{"compound": "PbZrO3", "space_group": "R-3", "method": "r²SCAN+rVV10", "bulk modulus [GPa]": 51, "observed": "PbZrO3 (orthorhombic perovskite, Pbam): bulk modulus = 154 GPa"}
{"compound": "CrGa₂", "space_group": "P4/mmm, tetragonal", "method": "r²SCAN", "maximum local moment m_max [Bohr magnetons]": 2.68, "saturation magnetisation μ_0M_s [T]": 0.00, "spin polarization ratio at the Fermi energy (absolute value) [%]": 0.00, "ferromagnetic stabilization energy relative to the lowest competing magnetic order [meV per magnetic atom]": -187}